First-principles data

Crystal, Space group, Theory, E_f [eV atom⁻¹]
HfYCa₂Sb₄, P2/m, r2SCAN+rVV10, -1.04
ScCu₂LuO₂Se₂, P4mm, DFT (r2SCAN), -2.06
Zr4In5Al2, P2/m, DFT (r2SCAN), -0.42
Bi₂RhBa₆, P2₁/c, r2SCAN+rVV10, -0.71
TlScW2O8, C2/c, DFT (r2SCAN), -2.52
LaBiSb2, P4/mmm, r2SCAN+rVV10, -0.67
SrZn2Ga, Amm2, DFT (r2SCAN), -0.31
AgY₂O₂, I4/mmm, DFT (r2SCAN), -2.65
InIr₂Nb₂Sb, I4̄2d, DFT (r2SCAN), -0.60
V4Ru3Ir, Pmmm, DFT (r2SCAN), -0.33
Sn₄Pd₃NiLa₂, P4̄m2, DFT (r2SCAN), -0.77
AlZnCe₃S₇, P6₃, DFT (r2SCAN), -1.94